bare MgO(100), surface Mg atom (bonded to 5 O; 2.2 Å below the adsorbate-free surface's top heavy atom) beside intact adsorbed ZrCp(NMe2)3, coverage 0.71 per nm²
functional: HSE06 ΔSCF on r²SCAN+rVV10 geometries
remark: its lab check passed, but had no case like this; its calibration, in a metal, may not carry over; a bond of the surface opens
Mg 2p3/2 binding energy (referenced to the vacuum level of the adsorbate-free surface, calibrated to one measured line): 53.45 eV